Crystal	Case	Theory	Remark	Result
amorphous Ga-Zn-O with Ga:Zn = 1:5	Zn atom (bonded to 4 O at 1.96 to 2.01 Å) (the higher in coupling of 2 such), defect-free quenched configuration #7	r²SCAN with semicore states	such values missed their lab check; a learned potential made the glass	quadrupole coupling C_Q of ⁶⁷Zn 20.7 MHz
amorphous In-Zn oxide (In:Zn = 1:5)	Zn atom (bonded to 4 O; 2.31 Å from the defect) at an O vacancy holding one H (charge +1; as H on metal; the missing O was bonded to 4 Zn; nearest metals Zn at 1.9 Å, Zn at 2.0 Å, Zn at 2.2 Å, Zn at 2.3 Å and Zn at 2.7 Å)	HSE06 on r²SCAN geometries	such values missed their lab check; a learned potential made the glass; the sign means little, as η is near 1	quadrupole coupling C_Q of ⁶⁷Zn -28.3 MHz
amorphous In-Ga-Zn oxide (In:Ga:Zn = 1:2:1)	Zn atom (with a share of the trapped electrons; neighbours O at 1.97, 2.02 and 2.22 Å; nearest metal Ga at 2.44 Å; 2.02 Å from the defect) at an O vacancy with one H 2.4 Å away (charge -1; as H on metal; the missing O was bonded to 3 Ga; the metals nearest to the vacant site are Ga at 1.4 Å, Zn at 2.0 Å, Ga at 2.3 Å, Zn at 3.0 Å and Ga at 3.2 Å)	r2SCAN	such values missed their lab check; a learned potential made the glass; metals trap two of the electrons, and in HSE06 such forms are almost never as stable as charge +1; the sign means little, as η is near 1	quadrupole coupling C_Q of ⁶⁷Zn -28.4 MHz; field-gradient asymmetry η 0.91
amorphous In-Zn-O with In:Zn = 1:2	Zn atom (bonded to 4 O; 3.32 Å from the defect) at interstitial H (charge -1; as H on metal; nearest metals In at 1.9 Å, In at 2.0 Å, Zn at 2.8 Å, In at 2.9 Å and Zn at 3.1 Å)	LAK on r²SCAN geometries	such values missed their lab check; a learned potential made the glass; usually not the lowest form at this charge	quadrupole coupling C_Q of ⁶⁷Zn -20.7 MHz
amorphous Ga-Zn-O with Ga:Zn = 1:2	Zn atom (bonded to 4 O; 3.67 Å from the defect) at an O vacancy holding one H (charge -1; as H on metal; the missing O was bonded to 1 Ga and 3 Zn; nearest metals Ga at 1.7 Å, Zn at 1.9 Å, Zn at 2.1 Å, Zn at 2.3 Å and Ga at 3.5 Å)	HSE06 on r²SCAN geometries	such values missed their lab check; a learned potential made the glass; metals trap two of the electrons, and in HSE06 such forms are almost never as stable as charge +1	quadrupole coupling C_Q of ⁶⁷Zn -6.8 MHz
amorphous In-Ga-Zn oxide (In:Ga:Zn = 1:1:4)	Zn atom (neighbours O at 1.95, 1.96 and 2.00 Å; H at 1.58 Å; nearest metal Zn at 2.81 Å; 1.58 Å from the defect) at an O vacancy with one H 4.2 Å away (charge -1; as H on metal; the missing O was bonded to 4 Zn; the metals nearest to the vacant site are Zn at 1.5 Å, Zn at 1.7 Å, In at 2.1 Å, Zn at 2.7 Å and Zn at 3.3 Å)	LAK on r²SCAN geometries	such values missed their lab check; a learned potential made the glass; it may ionize in a larger cell; metals trap two of the electrons, and in HSE06 such forms are almost never as stable as charge +1; the sign means little, as η is near 1	quadrupole coupling C_Q of ⁶⁷Zn 14.5 MHz; field-gradient asymmetry η 0.99
amorphous multicomponent oxide with In, Ga and Zn cations in a mole ratio of 2:3:1	Zn atom (bonded to 4 O; 1.75 Å from the defect) at an O vacancy with one H 4.2 Å away (charge -1; as H on metal; the missing O was bonded to 2 In and 2 Ga; the metals nearest to the vacant site are In at 1.6 Å, Zn at 1.8 Å, Ga at 1.9 Å, Ga at 3.1 Å and Ga at 3.6 Å)	LAK on r²SCAN geometries	such values missed their lab check; a learned potential made the glass; it may ionize in a larger cell; metals trap two of the electrons, and in HSE06 such forms are almost never as stable as charge +1	quadrupole coupling C_Q of ⁶⁷Zn -15.4 MHz
amorphous In-Zn-O with In:Zn = 1:3	Zn atom (bonded to 3 O; to 4 O without the defect; 1.55 Å from the defect) at an O vacancy (charge 0; the missing O was bonded to 1 In and 3 Zn; nearest metals Zn at 1.6 Å, Zn at 1.8 Å, Zn at 1.8 Å, In at 2.6 Å and Zn at 3.1 Å)	HSE06 on r²SCAN geometries	such values missed their lab check; a learned potential made the glass	quadrupole coupling C_Q of ⁶⁷Zn 13.9 MHz
amorphous In-Zn-O with In:Zn = 2:1	Zn atom (bonded to 4 O; 3.97 Å from the defect) at an O vacancy holding one H (charge +1; as H on metal; the missing O was bonded to 4 In; nearest metals In at 1.9 Å, In at 2.4 Å, In at 2.4 Å, In at 2.8 Å and Zn at 3.5 Å)	HSE06 on r²SCAN geometries	such values missed their lab check; a learned potential made the glass	quadrupole coupling C_Q of ⁶⁷Zn -14.5 MHz
amorphous multicomponent oxide with In, Ga and Zn cations in a mole ratio of 2:1:3	Zn atom (bonded to 4 O at 1.92 to 2.05 Å), defect-free quenched configuration #6	LAK on r²SCAN geometries	such values missed their lab check; a learned potential made the glass	quadrupole coupling C_Q of ⁶⁷Zn 15.3 MHz
amorphous multicomponent oxide with In, Ga and Zn cations in a mole ratio of 5:1:6	Zn atom (bonded to 4 O; 3.00 Å from the defect) at interstitial H (charge -1; as a hydroxyl; nearest metals Zn at 2.5 Å, Zn at 2.6 Å, Ga at 2.6 Å, Zn at 2.7 Å and Zn at 3.0 Å)	HSE06 on r²SCAN geometries	such values missed their lab check; a learned potential made the glass; it may ionize in a larger cell; metals trap two of the electrons, and in HSE06 such forms are almost never as stable as charge +1; includes a lasting rearrangement of the glass	quadrupole coupling C_Q of ⁶⁷Zn 21.6 MHz